[r²SCAN] Ga2 Mg3 Sr1 (#191): principal plasma energy ratio ħω_p,mid/ħω_p,max = 0.85, total solar absorptance of a smooth, flat surface = 29 %, −Re(ε)/Im(ε) at a wavelength of 1064 nm = 0.60, R at 1064 nm = 75 %, reflectance contrast between polarisations at 1064 nm = 6 points